tetragonal Cs2BaI2Cl2 (I4/mmm) by r2SCAN+rVV10 → ΔE(VB1–VB2) 0.00 eV
AuCu3-type ScIn3 (Pm-3m) by r2SCAN → Sc-3d N(E_F) per eV per Sc atom 0.72, In-5s N(E_F) per eV per In atom 0.16, In-5p N(E_F) per eV per In atom 0.26
La4BiSe2S (Imma) by r2SCAN+rVV10 → average Bader volume of La 23.9 Å^3, average Bader volume of Bi 42.6 Å^3, average Bader volume of Se 33.7 Å^3, average Bader volume of S 30.4 Å^3
tetragonal Pt7Al2Sn (I4/mmm) by r2SCAN → ⟨q_Bader⟩(Pt) -0.82 e, ⟨q_Bader⟩(Al) 2.26 e, ⟨q_Bader⟩(Sn) 1.23 e
Sc2RuGa2 (C2/m) by r2SCAN → resistivity–mean free path product along the worst axis 73.4 ×10⁻¹⁶ Ω m²
monoclinic Mg5Ga4 (C2/m) by r2SCAN → intraband plasma frequency 5.69 eV, √⟨v_F²⟩ 8.01 ×10⁵ m/s, interconnect figure of merit ρλ 13.4 ×10⁻¹⁶ Ω m², plasma frequency along the direction where it is lowest 4.54 eV, maximum plasma frequency 6.42 eV, ρλ along the most favorable axis 10.7 ×10⁻¹⁶ Ω m²
tetragonal La2RhAu3Ga4 (P-4m2) by r2SCAN → average Bader volume of La 22.1 Å^3, average Bader volume of Rh 21.3 Å^3, average Bader volume of Au 25.2 Å^3, average Bader volume of Ga 15.5 Å^3
orthorhombic Ca2CuZn3 (Fmmm) by r2SCAN → intraband plasma frequency 5.82 eV, √⟨v_F²⟩ 7.30 ×10⁵ m/s, interconnect figure of merit ρλ 11.7 ×10⁻¹⁶ Ω m², plasma frequency along the direction where it is lowest 5.48 eV, maximum plasma frequency 6.05 eV, ρλ along the most favorable axis 10.8 ×10⁻¹⁶ Ω m²